compound, case, functional, remark, log10 uptake rate on W(110) minus log10 uptake rate on SiO2 at 150 °C
bare W(110) versus amorphous SiO2 with 4.1 OH per nm², "initial uptake of tricarbonyl(trimethylenemethane)ruthenium after the inhibitor trimethoxy(propyl)silane (100 Pa; a full layer wherever it stays), precursor at 10 Pa", transition-state theory on optB88-vdW//r²SCAN+rVV10 (no better than guessing on published processes), "r2SCAN+rVV10 missed its lab check on sticking probabilities; first steps on ideal surfaces, not a film's selectivity; one patch of a glass that a learned potential made; the reference surface relaxed to a lower form; the slab has a lower form; this approach missed its lab check on selectivity", -14.1